DFT results

Compound & Functional & Remark & Result \\
\hline
decomposition of NHN* to NH* + N* on the Mo/N-terminated (001) surface of β-Mo2N & RPBE//rev-vdW-DF2 & - & activation barrier from the adsorbed reactant 1.05 eV \\
reaction Al(EtCp)* → Al* + (EtCp)* on Al/Ni-terminated NiAl(110) & r2SCAN+rVV10//rev-vdW-DF2 & the same calculation in rev-vdW-DF2 missed its lab check & activation barrier from the adsorbed reactant 2.10 eV; energy of the transition state relative to the gas-phase reactant -0.97 eV \\